Calculated properties

Task: estimate the DFT-r2SCAN result for La4Ag3O4S4 [No. 121].
Answer: bulk modulus 73 GPa

Q: What does DFT-r2SCAN give for Ca2MgPd3 [No. 166]?
A: The free-carrier plasma energy without interband screening is 4.64 eV, the minimum unscreened plasma energy over polarizations is 4.31 eV, the energy of the lowest plasmon mode is 8.89 eV, the Q_LSP (−ε′/ε″) at 633 nm is 0.87, the total solar absorptance of an opaque surface is 35 % and the daylight transmission at 10 nm thickness is 41 %.

Task: estimate the DFT-r2SCAN result for Sr2MgPt3Ge4 [No. 115].
Answer: heat of formation -0.78 eV/atom

Q: What does DFT-r2SCAN give for alpha-tantalum oxyphosphate?
A: The average atomic basin volume of tantalum from Bader analysis is 9.2 Å^3, the average atomic basin volume of phosphorus from Bader analysis is 2.6 Å^3 and the average atomic basin volume of oxygen from Bader analysis is 14.3 Å^3.

Task: estimate the DFT-r2SCAN result for ScRu2Ga [Fm-3m].
Answer: plasma frequency 5.48 eV, square root of the mean-square Fermi velocity 3.85 ×10⁵ m/s and bulk resistivity × electron mean free path 6.70 ×10⁻¹⁶ Ω m²

Task: estimate the r²SCAN+rVV10 result for ordered AgInTe1.5S0.5 [No. 5].
Answer: rigidity modulus 13.7 GPa, modulus of elasticity in tension 37.3 GPa, ν 0.36, mass per unit volume 5.79 g/cc, hydrostatic bulk modulus 44.7 GPa and universal anisotropy index A^U 1.1

Task: estimate the r²SCAN+U result for Cu3Ti2Nb2O12 [C2/m].
Answer: heat of formation -2.38 eV/atom

Task: estimate the DFT-r2SCAN result for LaMg2As2 [P-3m1].
Answer: bulk modulus 66 GPa